First-principles data

formula & symmetry & theory & result & measured \\
\hline
Mg2InCr3S8 & R-3m & r2SCAN & In 5s electron count per atom (filled states) 0.9; centroid of the occupied In 5s PDOS (E$_{VBM}$ = 0) -6.19 eV; In 5p electron count per atom (filled states) 1.6; Cr 3d electron count per atom (filled states) 4.6; centroid of the occupied Cr 3d PDOS (E$_{VBM}$ = 0) -1.82 eV; S 3p electron count per atom (filled states) 4.9 & - \\
PtCuO$_2$ & Pmmm & r2SCAN & Fermi-level density of states g(E$_F$) in the presence of SOC 0.36 per eV per atom; atomization energy per atom with SOC 4.29 eV per atom & - \\
CuHf$_2$C & Cmcm & r2SCAN & imaginary part of the interband dielectric function at 3 eV 13; imaginary part of the interband dielectric function at 5 eV 8.6 & - \\
K$_2$Co(H$_2$P$_2$O$_7$)$_2$·2H$_2$O & P$\bar{1}$ & r2SCAN+U & total magnetic moment per atom 0.1 μB/atom & - \\
Sc6Mg5Sb & Cmmm & r2SCAN & modulus of rigidity (G) 26.5 GPa; Young's modulus of elasticity 68.7 GPa; Poisson ratio 0.29; crystal density 3.11 g/cm^3; bulk modulus under hydrostatic loading 55.3 GPa; A$_U$ 7.3 & - \\
PtFe$_3$ & Fm$\bar{3}$m & r2SCAN & local magnetic moment on Pt 0.61 μ_B & PtFe3 (ordered fcc, Pm-3m): ordered moment 0.5 μB (for Pt) \\
SnRh$_2$Zr$_2$ & P4/mbm & r2SCAN & L* value 78; CIE a* 0.00; b* 3; chroma (C*$_{ab}$) 3 & - \\
CuAgAu4Zn2 & R-3m & r2SCAN & mean ε2 over 800–2500 nm (interband only, no Drude term) 24 & - \\